Simulation summary

r2SCAN run on cubic sodium trifluorozincate (remark: doubtful) finished: m_h* (harmonic average over directions) = 1.298 m₀
PBE+D3(BJ) run on c-boron monoarsenide, +4.5% uniaxial strain parallel to [111] finished: m_h* (harmonic average over directions) = 0.243 m₀, ΔE vs. the undeformed cell = 26.63 meV atom⁻¹, applied uniaxial stress (σ > 0 for tension) = 13.53 GPa
PBEsol run on InAlN2 [R3m], -1.5% biaxial strain in the (0001) plane finished: m_h* (harmonic average over directions) = 0.342 m₀, VRH shear modulus G = 75.27 GPa, Young's modulus E in the Hill approximation = 197.6 GPa, c11 = 296.2 GPa, c12 = 117.5 GPa
revTPSS run on In2AlAs3 [No. 44], cell parameters taken from In2AlP3 finished: m_h* (harmonic average over directions) = 0.172 m₀